Simulation summary

When Ta (Fd-3m) is calculated with spline MEAM (force field), the ΔE relative to Cccm is 145.4 meV atom⁻¹.